{"formula": "monoclinic C₁₂H₁₁ClO", "sg": "Cc", "xc": "r²SCAN+rVV10", "electron band mass [mₑ]": 2.50}
{"formula": "layered perovskite K₂SrTa₂O₇", "xc": "DFT-r2SCAN", "electron band mass [mₑ]": 0.47}
{"formula": "rhombohedral ordered GeTe₀.₅Se₀.₅", "sg": "R3m", "xc": "r²SCAN+rVV10", "electron band mass [mₑ]": 0.23}
{"formula": "orthorhombic Au₂SiS₃", "sg": "Pnnm", "xc": "r²SCAN+rVV10", "electron band mass [mₑ]": 0.55}
{"formula": "Hg7P6Br4", "sg": "P21/c", "xc": "DFT-r2SCAN", "electron band mass [mₑ]": 0.51}
{"formula": "La4O4(PO4)Cl", "sg": "Pmn21", "xc": "DFT-r2SCAN", "electron band mass [mₑ]": 1.50}
{"formula": "BaGe(AsO4)2", "sg": "C2/m", "xc": "DFT-r2SCAN", "electron band mass [mₑ]": 0.48}
{"formula": "tetragonal CsAgBrCl", "sg": "P4/nmm", "xc": "r²SCAN+rVV10", "electron band mass [mₑ]": 0.32}
{"formula": "trigonal CsVMoO₆", "sg": "P3", "xc": "DFT-r2SCAN", "electron band mass [mₑ]": 3.20}
{"formula": "orthorhombic Li₂CuBr₃", "sg": "Imm2", "xc": "DFT-r2SCAN", "electron band mass [mₑ]": 0.36}
{"formula": "triclinic V₄O₇F₅", "sg": "P1", "xc": "r²SCAN+U", "electron band mass [mₑ]": 3.80}
{"formula": "perovskite KZnF₃", "sg": "Pm-3m", "xc": "DFT-r2SCAN", "electron band mass [mₑ]": 0.47}